Simulation summary

Within scalar-relativistic r2SCAN, an isolated pair of neutral He and Pt atoms (lowest electronic state found, classical scattering by the repulsive part of the potential, He striking Pt at rest, by laboratory energy) (remark: not checked against measurements) is found to have a nuclear stopping cross section (at 102 eV) of 6.68 eV Å², a nuclear stopping cross section (at 306 eV) of 10.9 eV Å², a nuclear stopping cross section (at 1021 eV) of 16.1 eV Å² and a nuclear stopping cross section (at 3062 eV) of 19.5 eV Å². the isolated neutral Ge–Tl diatomic system (lowest electronic state found, classical scattering, repulsive part of the potential, Tl projectile on a stationary Ge target, lab-frame energy) was studied in scalar-relativistic r2SCAN (remark: not checked against measurements), where its nuclear stopping cross section (at 381 eV) equals 718 eV Å², its nuclear stopping cross section (at 1144 eV) equals 1410 eV Å², its nuclear stopping cross section (at 3814 eV) equals 2670 eV Å² and its nuclear stopping cross section (at 11442 eV) equals 4420 eV Å². Within scalar-relativistic r2SCAN, an isolated pair of neutral Cl and W atoms (lowest electronic state found, classical scattering by the repulsive part of the potential, Cl striking W at rest, by laboratory energy) (remark: not checked against measurements) is found to have a nuclear stopping cross section (at 119 eV) of 133 eV Å², a nuclear stopping cross section (at 358 eV) of 249 eV Å², a nuclear stopping cross section (at 1193 eV) of 442 eV Å² and a nuclear stopping cross section (at 3578 eV) of 684 eV Å². Within scalar-relativistic r2SCAN, the isolated neutral Ti–Ta diatomic system (lowest electronic state found, classical scattering, repulsive part of the potential, Ti projectile on a stationary Ta target, lab-frame energy) (remark: not checked against measurements) is found to have a nuclear stopping cross section (at 126 eV) of 165 eV Å², a nuclear stopping cross section (at 379 eV) of 323 eV Å², a nuclear stopping cross section (at 1265 eV) of 614 eV Å² and a nuclear stopping cross section (at 3794 eV) of 987 eV Å². Within scalar-relativistic r2SCAN, the isolated neutral Mn–Nb diatomic system (lowest electronic state found, classical scattering, repulsive part of the potential, Nb projectile on a stationary Mn target, lab-frame energy) (remark: not checked against measurements) is found to have a nuclear stopping cross section (at 269 eV) of 439 eV Å², a nuclear stopping cross section (at 807 eV) of 871 eV Å², a nuclear stopping cross section (at 2691 eV) of 1680 eV Å² and a nuclear stopping cross section (at 8073 eV) of 2620 eV Å². Within scalar-relativistic r2SCAN, the isolated neutral Be–Au diatomic system (lowest electronic state found, classical scattering, repulsive part of the potential, Au projectile on a stationary Be target, lab-frame energy) (remark: not checked against measurements) is found to have a nuclear stopping cross section (at 2286 eV) of 479 eV Å², a nuclear stopping cross section (at 6857 eV) of 814 eV Å², a nuclear stopping cross section (at 22856 eV) of 1260 eV Å² and a nuclear stopping cross section (at 68567 eV) of 1670 eV Å². Within scalar-relativistic r2SCAN, an isolated pair of neutral B and As atoms (lowest electronic state found, classical scattering by the repulsive part of the potential, As striking B at rest, by laboratory energy) (remark: not checked against measurements) is found to have a nuclear stopping cross section (at 793 eV) of 370 eV Å², a nuclear stopping cross section (at 2379 eV) of 592 eV Å², a nuclear stopping cross section (at 7931 eV) of 902 eV Å² and a nuclear stopping cross section (at 23792 eV) of 1080 eV Å². Within scalar-relativistic r2SCAN, an isolated pair of neutral C and Ar atoms (lowest electronic state found, classical scattering by the repulsive part of the potential, Ar striking C at rest, by laboratory energy) (remark: not checked against measurements) is found to have a nuclear stopping cross section (at 433 eV) of 318 eV Å², a nuclear stopping cross section (at 1298 eV) of 513 eV Å², a nuclear stopping cross section (at 4326 eV) of 676 eV Å² and a nuclear stopping cross section (at 12978 eV) of 775 eV Å². the isolated neutral Al–Kr diatomic system (lowest electronic state found, classical scattering, repulsive part of the potential, Kr projectile on a stationary Al target, lab-frame energy) was studied in scalar-relativistic r2SCAN (remark: not checked against measurements), where its nuclear stopping cross section (at 411 eV) equals 574 eV Å², its nuclear stopping cross section (at 1232 eV) equals 933 eV Å², its nuclear stopping cross section (at 4106 eV) equals 1510 eV Å² and its nuclear stopping cross section (at 12317 eV) equals 2070 eV Å². an isolated pair of neutral Ag and Lu atoms (lowest electronic state found, classical scattering by the repulsive part of the potential, Lu striking Ag at rest, by laboratory energy) was studied in scalar-relativistic r2SCAN (remark: not checked against measurements), where its nuclear stopping cross section (at 262 eV) equals 617 eV Å², its nuclear stopping cross section (at 787 eV) equals 1210 eV Å², its nuclear stopping cross section (at 2622 eV) equals 2390 eV Å² and its nuclear stopping cross section (at 7866 eV) equals 4070 eV Å². the isolated neutral B–Hf diatomic system (lowest electronic state found, classical scattering, repulsive part of the potential, B projectile on a stationary Hf target, lab-frame energy) was studied in scalar-relativistic r2SCAN (remark: not checked against measurements), where its nuclear stopping cross section (at 106 eV) equals 28.2 eV Å², its nuclear stopping cross section (at 318 eV) equals 49.7 eV Å², its nuclear stopping cross section (at 1061 eV) equals 79.6 eV Å² and its nuclear stopping cross section (at 3182 eV) equals 109 eV Å². Within scalar-relativistic r2SCAN, the isolated neutral Sb–Ir diatomic system (lowest electronic state found, classical scattering, repulsive part of the potential, Ir projectile on a stationary Sb target, lab-frame energy) (remark: not checked against measurements) is found to have a nuclear stopping cross section (at 258 eV) of 692 eV Å², a nuclear stopping cross section (at 774 eV) of 1380 eV Å², a nuclear stopping cross section (at 2579 eV) of 2650 eV Å² and a nuclear stopping cross section (at 7736 eV) of 4480 eV Å². Within scalar-relativistic r2SCAN, the isolated neutral Mg–S diatomic system (lowest electronic state found, classical scattering, repulsive part of the potential, S projectile on a stationary Mg target, lab-frame energy) (remark: not checked against measurements) is found to have a nuclear stopping cross section (at 232 eV) of 304 eV Å², a nuclear stopping cross section (at 696 eV) of 487 eV Å², a nuclear stopping cross section (at 2319 eV) of 755 eV Å² and a nuclear stopping cross section (at 6957 eV) of 897 eV Å². Within scalar-relativistic r2SCAN, the isolated neutral O–Ga diatomic system (lowest electronic state found, classical scattering, repulsive part of the potential, Ga projectile on a stationary O target, lab-frame energy) (remark: not checked against measurements) is found to have a nuclear stopping cross section (at 536 eV) of 380 eV Å², a nuclear stopping cross section (at 1607 eV) of 651 eV Å², a nuclear stopping cross section (at 5358 eV) of 1030 eV Å² and a nuclear stopping cross section (at 16074 eV) of 1400 eV Å². Within scalar-relativistic r2SCAN, an isolated pair of neutral F and Kr atoms (lowest electronic state found, classical scattering by the repulsive part of the potential, Kr striking F at rest, by laboratory energy) (remark: not checked against measurements) is found to have a nuclear stopping cross section (at 541 eV) of 442 eV Å², a nuclear stopping cross section (at 1623 eV) of 803 eV Å², a nuclear stopping cross section (at 5411 eV) of 1290 eV Å² and a nuclear stopping cross section (at 16232 eV) of 1740 eV Å². Within scalar-relativistic r2SCAN, the isolated neutral Zn–Nb diatomic system (lowest electronic state found, classical scattering, repulsive part of the potential, Nb projectile on a stationary Zn target, lab-frame energy) (remark: not checked against measurements) is found to have a nuclear stopping cross section (at 242 eV) of 482 eV Å², a nuclear stopping cross section (at 726 eV) of 891 eV Å², a nuclear stopping cross section (at 2421 eV) of 1650 eV Å² and a nuclear stopping cross section (at 7263 eV) of 2660 eV Å². an isolated pair of neutral Al and Te atoms (lowest electronic state found, classical scattering by the repulsive part of the potential, Te striking Al at rest, by laboratory energy) was studied in scalar-relativistic r2SCAN (remark: not checked against measurements), where its nuclear stopping cross section (at 573 eV) equals 660 eV Å², its nuclear stopping cross section (at 1719 eV) equals 1170 eV Å², its nuclear stopping cross section (at 5729 eV) equals 2000 eV Å² and its nuclear stopping cross section (at 17187 eV) equals 2830 eV Å². an isolated pair of neutral Si and Cr atoms (lowest electronic state found, classical scattering by the repulsive part of the potential, Cr striking Si at rest, by laboratory energy) was studied in scalar-relativistic r2SCAN (remark: not checked against measurements), where its nuclear stopping cross section (at 285 eV) equals 394 eV Å², its nuclear stopping cross section (at 855 eV) equals 702 eV Å², its nuclear stopping cross section (at 2851 eV) equals 1070 eV Å² and its nuclear stopping cross section (at 8554 eV) equals 1450 eV Å². Within scalar-relativistic r2SCAN, the isolated neutral Mg–Hg diatomic system (lowest electronic state found, classical scattering, repulsive part of the potential, Mg projectile on a stationary Hg target, lab-frame energy) (remark: not checked against measurements) is found to have a nuclear stopping cross section (at 112 eV) of 87.5 eV Å², a nuclear stopping cross section (at 336 eV) of 158 eV Å², a nuclear stopping cross section (at 1121 eV) of 270 eV Å² and a nuclear stopping cross section (at 3363 eV) of 404 eV Å². Within scalar-relativistic r2SCAN, the isolated neutral Kr–Ir diatomic system (lowest electronic state found, classical scattering, repulsive part of the potential, Ir projectile on a stationary Kr target, lab-frame energy) (remark: not checked against measurements) is found to have a nuclear stopping cross section (at 329 eV) of 690 eV Å², a nuclear stopping cross section (at 988 eV) of 1360 eV Å², a nuclear stopping cross section (at 3294 eV) of 2580 eV Å² and a nuclear stopping cross section (at 9881 eV) of 4270 eV Å². the isolated neutral Nb–Mo diatomic system (lowest electronic state found, classical scattering, repulsive part of the potential, Mo projectile on a stationary Nb target, lab-frame energy) was studied in scalar-relativistic r2SCAN (remark: not checked against measurements), where its nuclear stopping cross section (at 203 eV) equals 444 eV Å², its nuclear stopping cross section (at 610 eV) equals 906 eV Å², its nuclear stopping cross section (at 2033 eV) equals 1750 eV Å² and its nuclear stopping cross section (at 6098 eV) equals 2760 eV Å². Within scalar-relativistic r2SCAN, the isolated neutral Si–Sn diatomic system (lowest electronic state found, classical scattering, repulsive part of the potential, Sn projectile on a stationary Si target, lab-frame energy) (remark: not checked against measurements; the basis may hold a barely bound electron too tightly) is found to have a nuclear stopping cross section (at 15680 eV) of 2830 eV Å². Within scalar-relativistic r2SCAN, the isolated neutral Mg–Ar diatomic system (lowest electronic state found, classical scattering, repulsive part of the potential, Mg projectile on a stationary Ar target, lab-frame energy) (remark: not checked against measurements) is found to have a nuclear stopping cross section (at 161 eV) of 236 eV Å², a nuclear stopping cross section (at 483 eV) of 355 eV Å², a nuclear stopping cross section (at 1608 eV) of 534 eV Å² and a nuclear stopping cross section (at 4825 eV) of 651 eV Å².